Formula, Space group, System, Method, Remark, A_iso(¹¹⁵In) [MHz], Anisotropic ¹¹⁵In hyperfine interaction constant b (A∥ = a + 2b) [MHz]
c-In2O3, -, "pair made of Mo replacing In and the F interstitial, charge +1, spin 1/2, on the In site with 6 O at a mean 2.19 Å, about C1 symmetry, nucleus: In with 6 O at 2.17 to 2.31 Å, 3.75 Å from the atom with the most spin", DD-PBE0 on HSE06 geometries, the isotropic part lacks core polarization, 53.7, 2.99
monoclinic GaInO4Zn, P2/m, "pair made of Mg replacing Zn and W replacing In, Ga and Zn ordered in rows, charge +2, spin 1/2, on the In site with 6 O at a mean 2.19 Å, about C1 symmetry, nucleus: In with 6 O at 2.13 to 2.29 Å, 3.35 Å from the atom with the most spin, mean of 2 alike", PBEsol on HSE06 geometries, sensitive to the k-mesh; the isotropic part lacks core polarization, 685, 5.69